Simulation summary

Mo2Ta2C3 [C2/m]; DFT (PBEsol); formation energy: -0.45 eV/atom
Cr2InB2 [Cmmm]; rVV10 (remark: doubtful: it includes the strain energy of another functional's geometry); formation energy: -0.06 eV/atom